First-principles data

BaCaMgSbAs (space group Cmc21) was studied in r2SCAN+rVV10 and r2SCAN, where its electron Fröhlich coupling constant equals 0.933, its e⁻ polaron binding energy equals 21 meV, its polaronic electron mass equals 0.41 m0, its hole Fröhlich parameter α_h equals 1.01, its binding energy E_pol of a hole polaron equals 22 meV and its polaron-renormalised hole mass equals 0.50 m0.
monoclinic chromium titanium sulfide (CrTi2S6) (space group C2/m) was studied in r2SCAN+rVV10 (remark: without LO-TO splitting), where its top zone-centre optical mode equals 370 cm^-1.
tetragonal Cu4SiP8 (space group I41/a) (at 300 K) was studied in r²SCAN, where its cubic anharmonicity of the forces at classical thermal amplitudes as a percentage of the harmonic term equals 18, its four-phonon percentage of the total scattering rate of heat-carrying phonons equals 19 and its Wigner coherence term as a percentage of total κ_L equals 23.
orthorhombic calcium magnesium arsenide (Ca2MgAs2) (space group Cmc21) was studied in HSE06 with spin–orbit coupling, where its undoped Seebeck coefficient at 900 K in the density-of-states scattering model equals -836 μV/K.